Calculated properties

1. reaction TiCp2(NH)* + H* → TiCp(NH)* + CpH* on N/Ti-terminated TiN(100): rev-vdW-DF2 (remark: this method missed its lab check; only an estimate, as no saddle converged) reaction barrier referenced to the separately adsorbed reactants 0.71 eV
2. surface reaction Ir(acac)2(ads) + H(ads) → Ir(acac)(ads) + Hacac(ads) on Ir(100), Hacac: acetylacetone (enol), acac: acetylacetonate: r2SCAN+rVV10//rev-vdW-DF2 (remark: the same calculation in rev-vdW-DF2 missed its lab check; the saddle is only one stage's, and another may be higher; the barrier may be far too high, as the path may not begin at the reactant's lowest pose; DFT didn't follow the whole path; the saddle is mainly another motion than the bond's breaking) reaction barrier referenced to the separately adsorbed reactants 2.11 eV
3. elementary step CH2CH(CH2)O* + O* → CH2CH(CH)O* + OH* on Rh(100): r2SCAN+rVV10//rev-vdW-DF2 (remark: the same calculation in rev-vdW-DF2 missed its lab check) reaction barrier referenced to the separately adsorbed reactants 1.20 eV
4. the reaction CuCl* + H* → Cu* + HCl* on Al/Cu-terminated θ-CuAl2(101): optB88-vdW//rev-vdW-DF2 (remark: the same calculation in rev-vdW-DF2 missed its lab check; the saddle is only one stage's, and another may be higher; DFT didn't follow the whole path) reaction barrier referenced to the separately adsorbed reactants 1.61 eV
5. the reaction SiH4* + I* → SiH3* + HI* on Mo/Si-terminated tetragonal MoSi2(110): rev-vdW-DF2 (remark: this method missed its lab check) reaction barrier referenced to the separately adsorbed reactants 1.59 eV
6. elementary step Ru(CH2CHCHCH2)(CO)3* + O* ⟶ Ru(CH2CHCHCH)(CO)3* + OH* on O-precovered Ru(0001) at 10.1 O per nm², 1.59 nm² cell: r2SCAN+rVV10//rev-vdW-DF2 (remark: the same calculation in rev-vdW-DF2 missed its lab check on clean surfaces' barriers; a ligand is bound by another atom than usual) reaction barrier referenced to the separately adsorbed reactants 2.05 eV
7. reaction Mo(CH2CHCH2)Cp(CO)2* + H* → MoCp(CO)2* + CH3CHCH2* on Mo(321) precovered with 10.8 H per nm², 1.67 nm² cell: RPBE//rev-vdW-DF2 (remark: an adsorbate's ring lies on the surface, and has nearly left its metal; the barrier may be too low, as DFT didn't follow the whole path; the top lies below the separated reactants or products) reaction barrier referenced to the separately adsorbed reactants -0.07 eV
8. reaction Hf(MeCp)2* + H* → Hf(MeCp)* + MeCpH* on Hf/N-terminated HfN(100), MeCpH: 1-methylcyclopentadiene: rev-vdW-DF2 (remark: this method missed its lab check; only an estimate, as no saddle converged) reaction barrier referenced to the separately adsorbed reactants 1.62 eV